CoCl₃ (cobalt(III) chloride) in P3̄1m, trigonal, freestanding sheet, 2 layers thick; HSE06; ionization energy 8.29 eV
SnGe₇ in R3, rhombohedral, neutral Ge vacancy (V_Ge) (site 2 of 3), 32 atoms/cell; GFN1-xTB (tight binding); DOS near E_F (about ±0.4 eV) 0.359 states/eV per atom